Computed values

Ga_{Si} in β-Si₃N₄ (charge -1, no free-carrier scattering, 1e20 defects/cm³, averaged over directions) was studied in PBEsol (partly with r2SCAN force constants) + T-matrix and Boltzmann transport (remark: the same calculation in r2SCAN missed its lab check on dopants that give free carriers; the defect's scattering is probably a little low; this method makes the pure crystal's conductivity far too high), where its κph at 300 K for a 20 nm phonon-boundary scattering length equals 16.7 W/(m K), its κph at 300 K for a 100 nm phonon-boundary scattering length equals 31.1 W/(m K) and its κph at 300 K for a 1000 nm phonon-boundary scattering length equals 52.4 W/(m K).
Within DFT (r2SCAN), In substituting for Si at the C-core basal-plane 90° Shockley partial in SiC [P6₃mc] (4H polytype, Burgers vector 1/3⟨1-100⟩, line along ⟨11-20⟩, glide plane (0001), core structure: glide set, with the double-period reconstruction, one defect per 12.3 Å of line) is found to have a nearest-neighbour distance of In in the bulk, charge state -1 of 2.12 angstrom and a net charge on the indium atom from Löwdin population analysis, for the bulk defect with total charge -1 of 0.66 e.
layered hexagonal (held flat) Al0.67Sc0.33N with Y on 8.33% of the cation sites (clamped to the wurtzite phase's (0001) plane at +1% biaxial strain, one quasi-random Al28Sc16Y4N48 cell) was studied in DFT (LDA) (remark: not checked against measurements), where its cell parameter a equals 3.343 angstrom and its c equals 4.445 angstrom.
Within DFT (r2SCAN), Hf₀.₅Zr₀.₅O₂ doped with 12.5% Nb (cation-site basis) in the polar orthorhombic Pca2_1 phase, with 3.12% cation vacancies (cation-site basis) as charge compensation (stress-free, one quasi-random Zr14Hf13Nb4O64 cell, single domain, axis 1 the long one and 3 along the polarization as counted from fluorite) (remark: not checked against measurements) is found to have a piezoelectric coefficient d33 of -2.1 pm/V, a piezoelectric coefficient d31 of -9.7 pm/V, a piezoelectric coefficient d32 of -3.8 pm/V, a piezoelectric coefficient d15 of -5.8 pm/V, a piezoelectric coefficient d24 of 5.8 pm/V and a clamped-film piezoelectric coefficient d33,f along c of -5.21 pm/V.
Within r2SCAN with semicore states, an O atom (bonded to 1 In and 3 Ga at 1.86 to 2.61 Å) in amorphous indium gallium zinc oxide with an atomic ratio of In:Ga:Zn = 2:2:1 (defect-free, quenched sample 6) (remark: such values missed their lab check; a learned potential made the glass) is found to have a ¹⁷O C_Q of 4.58 MHz.
the reaction 1/3 IrAl(s) + Al(CH3)2Cl(g) → 1/3 AlCl3(s) + 1/3 IrAl3(s) + 1/2 C(s) + 3/2 CH4(g) was studied in RPBE//rev-vdW-DF2 (remark: this method missed its lab check, putting depositions too far uphill), where its reaction energy from total electronic energies equals -0.86 eV, its ΔG at 200 °C with each gas at 1 bar equals -0.71 eV, its ΔG at 300 °C with each gas at 1 bar equals -0.69 eV and its ΔG at 400 °C with each gas at 1 bar equals -0.66 eV.
BaTl2 [P63/mmc] (r2SCAN structure) was studied in r2SCAN + Boltzmann transport with a constant mean free path (remark: this method missed its lab check; the mean Hall coefficient's sign depends on the scattering that is assumed; the bands' parts of the mean Hall coefficient nearly cancel, so unequal scattering could change even its sign), where its ordinary low-field Hall coefficient RH for B ∥ a at 295 K (negative for electrons) equals 3.72 ×10⁻¹⁰ m³/C, its ordinary Hall coefficient R0 in the low-field limit (T = 295 K, H ∥ c, negative for electrons) equals 16.7 ×10⁻¹⁰ m³/C and its direction-averaged initial slope dρ_H/dB of the ordinary Hall resistivity at 295 K (negative if electron-like) equals 8.05 ×10⁻¹⁰ m³/C.
Within LAK + a wind-force scattering model, the Ge solute–vacancy exchange jump into a neighboring Mo site of Mo [Im3̄m] (2.73 Å jump with fractional vector 0.5, 0.5, 0.5) (remark: the same calculation in r2SCAN missed its lab check; its sign is often wrong in transition metals) is found to have a wind effective valence times resistivity, K, with the current parallel to the atomic jump (negative sign for a wind force along the electron flow) of 69 uOhm cm.
Within rev-vdW-DF2//r2SCAN+rVV10, the etch step *TiF + *F → TiF2(g) (the Ti is an adatom, and takes F from the terrace) on Ti(0001) with its terrace covered by 7.6 F per nm² (1.19 nm² cell) (remark: not checked against measurements; its electronic state is in doubt; r2SCAN+rVV10's magnetism here may be an artefact; the initial surface has a lower form; the open-shell product is less sure) is found to have an Ea,overall (largest rise from any state to a later one, incl. desorption) of 4.29 eV.
Within PBE0-D3(BJ)//ωB97X-D3(BJ), the gas-phase reaction of Sb(NH₂) with a free electron to produce Sb and the NH₂⁻ anion (remark: not checked against measurements; a ground state's spin is unsure) is found to have a thermochemical threshold at 0 K of 1.81 eV.
Within r2SCAN on r2SCAN+rVV10 geometries, reacted TiCl4 (split into Cl3Ti (on Al and O) and Cl (on Al)) on bare a-Al₂O₃ (coverage 0.90 per nm²) (remark: one small patch, and a learned potential made the glass; other products may be lower) is found to have an adsorbate-induced vacuum level shift relative to the adsorbate-free surface of 0.02 eV.
Within transition-state theory with Eckart tunneling on r2SCAN-D4//ωB97X-D3(BJ), the gas-phase reaction Si(CH3)3(NHSi(CH3)3) + Si(OH)(OSiH3)3 → Si(CH3)3(OSi(OSiH3)3) + Si(CH3)3(NH2) (second reactant: a molecular model of a lone silanol; surface modeled: silica) (remark: not checked against measurements) is found to have a log10 of the bimolecular rate constant in cm³/(molecule·s) at 100 °C (high-pressure limit) of -26.1, a log10 of the bimolecular rate constant in cm³/(molecule·s) at 200 °C (high-pressure limit) of -24.5, a log10 of the bimolecular rate constant in cm³/(molecule·s) at 300 °C (high-pressure limit) of -23.5 and a log10 of the bimolecular rate constant in cm³/(molecule·s) at 400 °C (high-pressure limit) of -22.8.
Within LAK on r2SCAN geometries, an O atom (neighbours Zn at 2.00 Å (which has 3 O), In at 2.19 Å (6 O), In at 2.30 Å (5 O), In at 2.41 Å (5 O); 2.95 Å from the defect) at an O vacancy (charge +1; the missing O was bonded to 1 In and 2 Zn; nearest metals Zn at 2.1 Å, Zn at 2.2 Å, In at 2.2 Å, Zn at 3.5 Å and In at 5.0 Å) in amorphous InGaZnO4 of low density (5.24 g/cm³) (remark: a learned potential made the glass; this form is never the stable one in HSE06) is found to have an integrated s spin density within the atom's PAW sphere of 0.013 electrons and a p contribution to the atom's net spin in its projector augmented-wave (PAW) sphere of 0.070 electrons.
Within a collision-limit estimate on r2SCAN-D4//PBE0-D3(BJ), the gas-phase reaction AsMe2(NHtBu) → AsMe2 + NHtBu (remark: not checked against measurements) is found to have a log10 of an upper bound on the high-pressure rate constant in s⁻¹ at 200 °C of -6.9, a log10 of an upper bound on the high-pressure rate constant in s⁻¹ at 300 °C of -2.2 and a log10 of an upper bound on the high-pressure rate constant in s⁻¹ at 400 °C of 1.1.
the product complex of the gas-phase reaction Si(OCH3)3(CH2CH2CH3) + Si(OH)(OSiH3)3 → Si(OCH3)2(CH2CH2CH3)(OSi(OSiH3)3) + CH3OH (singlet; second reactant: a molecular model of a lone silanol; surface modeled: silica) was studied in ωB97X-D3(BJ), where its r(Si–O) of the scissile bond equals 3.35 angstrom, its Mayer bond order of the Si–O bond broken in the reaction equals 0.03, its r(H–O) of the scissile bond equals 2.81 angstrom, its Mayer bond order of the H–O bond broken in the reaction equals 0.00, its Si–O distance (bond formed in the reaction) equals 1.63 angstrom and its MBO(Si–O) for the bond formed during the reaction equals 1.13.
Within hybrid DFT (HSE06), Mg_{Si} in α-quartz SiO₂ [P3₂21] (charge -1, spin 1/2, about C1 symmetry, nucleus: O with 1 Si at 1.57 Å and 1 Mg at 1.88 Å, 2.76 Å from the atom with the most spin) (remark: HSE06, which gave the structure, may spread the hole too far) is found to have a smallest-magnitude principal value of the ¹⁷O hyperfine tensor of 3.60 MHz, an intermediate-magnitude principal value of the ¹⁷O hyperfine tensor of 4.04 MHz, a ¹⁷O A-tensor eigenvalue of largest magnitude of -74.8 MHz and a core correction A1c to the ¹⁷O Fermi-contact hyperfine coupling of 21.8 MHz.